DFT results

tetragonal ZnSc$_3$Ru$_2$ [P4/mmm, #123]; HSE (remark: doubtful: it includes the strain energy of another functional's geometry); E$_{form}$ -0.68 eV/atom
monoclinic ordered Ca$_{0.5}$Sr$_{0.5}$SbAs [Pm, #6], in the unit cell of BaSrSb$_2$As$_2$; GGA-PBEsol (remark: doubtful); density of electronic states g(E) within roughly 0.2 eV on either side of the Fermi level 0.273 states/eV per atom